Simulation summary

## Ge2BiInTe5 (space group P3m1)
rVV10 results
electronic DOS in a window of about ±0.4 eV centered on the Fermi energy: 0.336 states/eV per atom